Simulation summary

| formula | space group | functional | result |
|---|---|---|---|
| Al1 H5 Sr1 | Pbcm | r2SCAN | linear pressure coefficient of Eg 12.0 meV/GPa; calculated V(dE_g/dV) -0.53 eV; calculated direct band gap deformation potential ∂Eg,dir/∂ln V -1.39 eV; bulk modulus (K) 44.4 GPa |
| C2 La6 N1 | C2/m | r²SCAN+rVV10 | single-crystal elastic constant C11 50.3 GPa; single-crystal elastic constant C12 24.0 GPa; single-crystal elastic constant C13 43.8 GPa; single-crystal elastic constant C22 92.0 GPa; single-crystal elastic constant C23 21.0 GPa; single-crystal elastic constant C33 46.5 GPa |
| Bi4 Ge1 S1 Te6 | P-3m1 | r²SCAN+rVV10 shifted to the HSE06 gap | long-wavelength refractive index 5.01; optical dielectric constant 25.1; 589 nm refractive index 6.88; static electronic birefringence 0.295; 589 nm birefringence 2.036; photon energy at which the direct absorption coefficient reaches 1 μm⁻¹ 0.98 eV |
| Bi1 O6 Sb1 V1 | C2/c | r²SCAN+U | V spin moment magnitude (with SOC) 0.81 μ_B; total spin magnetization with SOC 1.00 μB per formula unit |
| CoInAs | Pmn21 | r2SCAN | magnitude of CQ(In) 481 MHz; In NQR frequency ν_NQR (highest line) 73.3 MHz; Vzz at the As nucleus 24.8 ×10²¹ V/m²; asymmetry parameter η of the As EFG tensor 0.49; magnitude of CQ(As) 186 MHz; As NQR frequency ν_NQR (highest line) 96.9 MHz |
| Ba3 Cu11 | Immm | r2SCAN | average Ba Bader charge 1.17 e; average Cu Bader charge -0.32 e |
| Ni2 Pt1 Ti2 | P4/mbm | r2SCAN | magnitude of CQ(Ni) 31.9 MHz; Ni NQR frequency ν_NQR (highest line) 16.0 MHz |
| Br2 Ca1 Cl1 Na1 | Cmcm | r²SCAN+rVV10 | CBM effective mass 0.78 mₑ |
| low-cristobalite AlPO₄ | C222₁ | r2SCAN | VB1–VB2 splitting 0.21 eV |
| Cl4 Pb1 Zn1 | I4₁/amd | r²SCAN+rVV10 | shortest Zn–Cl distance 2.25 Å; shortest Pb–Cl distance 2.93 Å |
| Al1 Mg2 O6 Sb1 | R3 | r2SCAN | average Mg Bader charge 1.76 e; average Al Bader charge 2.60 e; average Sb Bader charge 3.05 e; average O Bader charge -1.53 e |
| Np1 O6 V2 | C2/m | r²SCAN+U | net magnetic moment μ 0.56 μ_B/atom |
| RaSrBiCmO6 | P-1 | r2SCAN | atomic volume 16.3 Å³ per atom |
| Ag1 Cl6 Mn1 Na1 | C2 | HSE06 | calculated direct band gap 1.55 eV |
| Cl4 F2 K2 Mn1 | C2/m | r²SCAN+U | average K Bader charge 0.89 e; average Mn Bader charge 1.88 e; average Cl Bader charge -0.57 e; average F Bader charge -0.69 e |
| C₁₀H₁₀F₂O₄S₂ | P-1 | r²SCAN+rVV10 | VB1–VB2 splitting 0.23 eV |
| La5Ru2Pt2 | Cmce | r2SCAN | ħω_p 2.23 eV; RMS Fermi velocity 2.67 ×10⁵ m/s; ρλ 29.1 ×10⁻¹⁶ Ω m²; minimum plasma frequency 2.12 eV; maximum plasma frequency 2.33 eV; ρ × λ (best axis) 26.7 ×10⁻¹⁶ Ω m² |
| Ba1 Co1 Cu1 O5 Y1 | P4mm | r²SCAN+U | single-crystal elastic constant C11 264 GPa; single-crystal elastic constant C12 166 GPa; single-crystal elastic constant C13 69.6 GPa; single-crystal elastic constant C33 128 GPa; single-crystal elastic constant C44 51.1 GPa; single-crystal elastic constant C66 127 GPa |
| Ag1 Au1 Ti2 | P4mm | r2SCAN | Ti 3d contribution to N(EF) in states per eV per Ti atom 0.65; Ag 4d contribution to N(EF) in states per eV per Ag atom 0.028; Au 5d contribution to N(EF) in states per eV per Au atom 0.050 |
| C₁₀H₁₇NO | P-1 | r²SCAN+rVV10 | Vzz at the O nucleus 20.3 ×10²¹ V/m²; asymmetry parameter η of the O EFG tensor 0.69; magnitude of CQ(O) 12.6 MHz; O NQR frequency ν_NQR (highest line) 3.49 MHz; Vzz at the N nucleus -10.1 ×10²¹ V/m²; asymmetry parameter η of the N EFG tensor 0.87 |
| Au4 Ba3 Cu2 | C2/m | r2SCAN | Vzz at the Cu nucleus 5.80 ×10²¹ V/m²; asymmetry parameter η of the Cu EFG tensor 0.07; magnitude of CQ(Cu) 30.8 MHz; Cu NQR frequency ν_NQR (highest line) 15.4 MHz |
| Ru1 Sn1 Ti1 | Pnma | r2SCAN | magnitude of CQ(Ru) 66.8 MHz; Ru NQR frequency ν_NQR (highest line) 20.0 MHz; Vzz at the Sn nucleus 11.3 ×10²¹ V/m²; asymmetry parameter η of the Sn EFG tensor 0.07 |
| Ti6Ta2Mo | P-3 | r2SCAN | ε′(633 nm) -5.6; imaginary part of the dielectric function at 633 nm 29 |
| Au1 Bi2 Te1 | R-3m | r²SCAN+rVV10 | shortest Au–Bi distance 2.90 Å; shortest Bi–Te distance 3.24 Å |
| Ti2NbC | C2/m | r2SCAN | shear modulus 56.6 GPa; E-modulus 152 GPa; lateral contraction ratio ν 0.34; calculated density 5.83 g/cm³; bulk modulus (K) 156 GPa; universal anisotropy index A^U 3.9 |
| C₁₄H₁₉CrNO₂S₂ | P-1 | r²SCAN+rVV10 shifted to the HSE06 gap | photon energy at which the direct absorption coefficient reaches 1 μm⁻¹ 3.55 eV; calculated onset–gap separation (E_onset − E_gap) 0.05 eV; photon energy at which the direct absorption coefficient reaches 10 μm⁻¹ 4.00 eV; direct optical absorption coefficient α at λ = 589 nm 0.00 per μm; η_max of an ideal 0.5 μm thick solar cell (direct transitions only) 0.7 % |
| HfGa7 | Fm-3m | r2SCAN | average Hf Bader charge 1.33 e; average Ga Bader charge -0.19 e |
| TiP2Se6 | Fdd2 | r²SCAN+rVV10 | ΔHf -0.50 eV/atom |
| H6 Ru1 U1 | R-3m | r²SCAN shifted to the HSE06 gap | real part of the refractive index at 589 nm with the electric field perpendicular to c 3.05; refractive index nc at 589 nm 3.08 |
| Ca3 N6 Th1 Zr2 | C2/m | r2SCAN | VB1–VB2 splitting 0.05 eV |
| Ge1 Ir1 Se1 | P2₁/c | r2SCAN | VB1–VB2 splitting 0.31 eV |
| Ba3 Ir1 O6 Sc1 | R-3c | r2SCAN | single-crystal elastic constant C11 189 GPa; single-crystal elastic constant C12 86.0 GPa; single-crystal elastic constant C13 63.4 GPa; single-crystal elastic constant C33 244 GPa; single-crystal elastic constant C44 48.9 GPa; single-crystal elastic constant C14 6.4 GPa |